Q: What does SevenNet-0 (machine-learned potential) give for SiP [P6_3mc] (remark: doubtful: it includes the strain energy of another functional's geometry)?
A: The ΔE relative to Cmc21 is 246.0 meV atom⁻¹.